BaBi2Ca2OSr (I4mm, #107) was studied in r2SCAN meta-GGA, where its bulk modulus K equals 41 GPa.

Co9Ga2Zn (P4/mmm, #123) was studied in PET-OMat-S (machine-learned potential), where its bulk modulus K equals 173 GPa.

Within DFT (PBEsol), PdPt7 (Fm-3m, #225) is found to have a bulk modulus K of 280 GPa.

CdHg2S4Zn (Ama2, #40) was studied in Stillinger-Weber (force field), where its bulk modulus K equals 67 GPa.

Within DFT (PBEsol), ilmenite-type ZnSnO3 (R-3) is found to have a bulk modulus K of 163 GPa.

MnNiY (Pmma, #51) was studied in DFT (PBEsol), where its bulk modulus K equals 117 GPa.

LaWO4 (Cmmm) was studied in DFT (PBEsol), where its bulk modulus K equals 173 GPa.

Within PET-OMat-S (machine-learned potential), Mo2Ni5Rh (Amm2, #38) is found to have a bulk modulus K of 228 GPa.

Within r2SCAN meta-GGA, CrNi3S4 (P-43m, #215) is found to have a bulk modulus K of 65 GPa.

Within r2SCAN meta-GGA, CdHgMg2Se4 (I-42m, #121) is found to have a bulk modulus K of 50 GPa.

AlOSc3 (Pm-3m, #221) was studied in MACE-MPA-0 (machine-learned potential), where its bulk modulus K equals 91 GPa.

Within PET-MAD-S 1.6 (machine-learned potential), Ba4H10Sn (I4/m, #87) is found to have a bulk modulus K of 28 GPa.